First-principles data

Task: estimate the DFT-r2SCAN result for Al-doped 3C-SiC (F-43m) with 3.7% of the C sites substituted (1.8×10²¹ cm⁻³) (regular array of uncharged dopant atoms, r2SCAN-optimized cell of the undoped host, site point group -43m) (remark: not checked against measurements).
Answer: mean radius R_1 of the first coordination shell of Al 2.180 Å, Al off-center displacement 0.00 Å, M_tot per dopant 0.93 μ_B and ⟨d_NN⟩ of the replaced atom in the pure host 1.887 Å